According to DFT (r2SCAN), ZrTiNb4N6 [C2] (+1.6% biaxial strain in the (001) plane) has a lattice constant a of 5.578 Å, a lattice constant b of 9.355 Å, a lattice constant c of 5.312 Å, a density of 7.514 g/cm³, a mean distance to the nearest neighbour of 2.169 Å and a shortest distance from Nb to its first shell of neighbours of 2.146 Å.
According to GLLB-SC, Cd₃SnBr₈ [P-6m2] has a calculated smallest direct gap of 3.026 eV.